Calculated properties

Formula	Space group	Case	Functional	Result
CsLiTeCl6	P312	neutral Cl vacancy, 27-atom cell	DFT-HSE06	calculated energy gap between occupied and unoccupied states 1.744 eV; total magnetic moment per cell 1 μ_B; maximum local spin moment 0.390 μ_B
pyrite-type PbO2	Pa-3	Bi substituting for Pb, 1 in 16	r2SCAN+rVV10	calculated energy gap between occupied and unoccupied states 0.000 eV